DFT results

AlMnAg2S4 [I-4] | r²SCAN | magnetisation: 0.27 T | spin polarisation at Fermi level: 100 %
Au2CoSc3 [P4/mmm] | r²SCAN | elastic constant (C11): 158 GPa | elastic constant (C12): 73.9 GPa | elastic constant (C13): 92.5 GPa | elastic constant (C33): 164 GPa | elastic constant (C44): 55.3 GPa | elastic constant (C66): 49.8 GPa
Na3TeF [Pm-3m] | r²SCAN | energy of formation: -1.86 eV per atom
FeCo3Ge [Cmcm] | r²SCAN | electrons per atom (filled shells, Ge 4p): 3.4 | band centre from the Fermi level (filled shells, Ge 4p): -4.97 eV
CuPtTa [P-6m2] | r²SCAN | electrons per atom (filled shells, Ta 5d): 4.1 | band centre from the Fermi level (filled shells, Ta 5d): -2.63 eV | electrons per atom (filled shells, Pt 5d): 8.9 | band centre from the Fermi level (filled shells, Pt 5d): -4.02 eV | electrons per atom (filled shells, Cu 3d): 9.7 | band centre from the Fermi level (filled shells, Cu 3d): -3.03 eV
Al16Os7Sc6 [Fm-3m], 189Os Mössbauer spectrum | r²SCAN | mean isomer shift against a source of ¹⁸⁹Ir: -0.52 mm/s
Al2ZnCa [Cmcm] | r²SCAN | mean Bader basin volume (Ca): 14.3 Å³ | mean Bader basin volume (Zn): 25.9 Å³ | mean Bader basin volume (Al): 20.5 Å³
SnMnCr2N [P4/mmm] | r²SCAN | largest spin moment within a sphere: 3.35 μB
CsInF4·2H2O [C2/c] | r²SCAN | quadrupole coupling size (In): 51.2 MHz | highest NQR line (In): 8.37 MHz | field gradient Vzz (O): -12.2 ×10²¹ V/m² | field gradient's asymmetry (O): 0.61 | quadrupole coupling size (O): 7.55 MHz | highest NQR line (O): 2.13 MHz
ZnPt2Ti2 [P4/mbm] | r²SCAN | interband ε2 (3 eV): 12 | interband ε2 (5 eV): 14
AmSiF7 [P2_1] | HSE | calculated least direct gap: 3.71 eV
Ba3Ga2Te6 [C2/c] | r2SCAN+rVV10 shifted to the HSE06 gap | calculated onset above band gap: 0.46 eV | onset of direct absorption at 10 per μm: 2.63 eV | direct absorption at 589 nm: 0.087 per μm | efficiency of an ideal solar cell 0.5 μm thick by direct absorption: 13.4 %